DFT results

At the MACE-MPA-0 (machine-learned potential) level, TaPtNi2 intermetallic (space group No. 139) shows a shear modulus (VRH average) of 105.0 GPa, a Hill Young's modulus EH of 274.6 GPa, a C11 of 353.3 GPa, a C12 of 225.2 GPa, a C13 of 179.6 GPa and a C33 of 291.4 GPa.